We ran r²SCAN on r²SCAN+rVV10 geometries on a surface Mo atom (bonded to 10 Mo, and to N of the adsorbate; 0.2 Å above the adsorbate-free surface's top heavy atom; one of 2 alike) beside intact adsorbed Hf(NMe2)4 on adsorbate-free Mo(110) (coverage = 0.89/nm2) and found that its Bader atomic charge q(Mo) in the electronic ground state is 0.14 e and its Mo Bader charge (core-hole state, incl. hole charge) is -0.32 e.